| Formula | Symmetry | System | Functional | Remark | Substitutional energy [eV] |
|---|---|---|---|---|---|
| Y2CBr2 | R-3m | Si substituting for C, 1 in 7 | r2SCAN | doubtful: it includes the strain energy of another functional's geometry | 0.59 |
| TeO3 | R-3c | Ca substituting for Te, 1 in 8 | HSE06 | doubtful: it includes the strain energy of another functional's geometry | 4.73 |
| Al2InP3 | P3m1 | point defect Zn_{Al} (site 4 of 4), 1 in 16 | HSE06 | doubtful: it includes the strain energy of another functional's geometry | 1.70 |
| Hf3S7TeZr | P3m1 | point defect Y_{Zr}, 1 in 4 | r2SCAN+D3(BJ)-ATM | doubtful: it includes the strain energy of another functional's geometry | -0.31 |